First-principles data

compound & system & theory & remark & result \\
\hline
MoO$_{2}$(NH$_{3}$)Cl$_{2}$* → MoO$_{2}$Cl$_{2}$* + NH$_{3}$* on the Mo/N-terminated β-Mo$_{2}$N(001) surface & - & RPBE//rev-vdW-DF2 & this method puts whole depositions too far uphill; the program warned about an electronic state & reaction energy for separately adsorbed reactants and products -0.04 eV \\
Al(C$_{2}$H$_{5}$)$_{2}$(CH$_{3}$O)(ads) → Al(C$_{2}$H$_{5}$)$_{2}$(ads) + CH$_{3}$O(ads) on Al$_{3}$Ta(110) with Al termination & - & rev-vdW-DF2 & this method puts whole depositions too far uphill & reaction energy for separately adsorbed reactants and products 0.56 eV \\
B–O bond cleavage in adsorbed BO on Ru(10$\bar{1}$5), leaving B* and O* & - & rev-vdW-DF2 & not checked against measurements & reaction energy for separately adsorbed reactants and products 0.47 eV \\
AlF$_{2}$* → AlF* + F* on Mo(111) & - & optB88-vdW//rev-vdW-DF2 & this method puts whole depositions too far uphill & reaction energy for separately adsorbed reactants and products 0.41 eV \\
*Ti(CH$_{3}$)Cl$_{3}$ + *SiH$_{3}$ → *Ti(CH$_{3}$)Cl$_{2}$ + *SiH$_{3}$Cl on Si-terminated C54-type TiSi$_{2}$(111) & - & rev-vdW-DF2 & this method puts whole depositions too far uphill; a pose that displaces a surface atom is lower; a pose with a barely broken bond is lower & reaction energy for separately adsorbed reactants and products 0.61 eV \\
H-covered Si(001)-2×1, with its top layer of Ge & reaction H* + H* → H2(g) (recombinative desorption) at neighbouring atoms of two dimers in one row (Ge-H and Ge-H), 2.36 nm² supercell & RPBE//r2SCAN+rVV10 & not checked against measurements & ΔE$_{rxn}$ (separated products) 1.39 eV; E$_{rxn}$, adsorbed final state, no desorption 1.40 eV; product desorption energy -0.01 eV \\
AlH$_{2}$(CH$_{3}$)(ads) → AlH$_{2}$(ads) + CH$_{3}$(ads) on Al$_{3}$Ti(110) with Al termination & - & RPBE//rev-vdW-DF2 & this method puts whole depositions too far uphill & reaction energy for separately adsorbed reactants and products 0.55 eV \\
reaction Al(CH3CH(CH2)CH3)(N(CH3)2)* → Al(N(CH3)2)* + CH3CH(CH2)CH3* on Al/Sc-terminated Al3Sc(111) & - & rev-vdW-DF2 & this method puts whole depositions too far uphill & reaction energy for separately adsorbed reactants and products 0.66 eV \\